DFT results

an O vacancy near the interface of SiO2 on Si(001) under 1.5% biaxial tension, 2.7 Å into the amorphous SiO2 from interface 1, at a site bonded to 2 Si by r²SCAN (remark: one site in one model; one charge is only metastable; not converged with the cell's size; the same calculation in HSE06 missed its lab check) -> thermodynamic charge-state transition energy (+2/+1) from the top of the silicon valence band -0.72 eV, thermodynamic charge-state transition energy (+2/0) from the top of the silicon valence band -1.78 eV